Within r²SCAN, Sn impurity at the Σ5 (310)[001] symmetric tilt grain boundary in face-centered cubic Rh (Γ = 1/0.91 atoms/nm²) (remark: this method missed its lab check) is found to have a min E_seg vs. substitutional solute in bulk Rh (E_seg < 0: segregation favored) of -0.52 eV.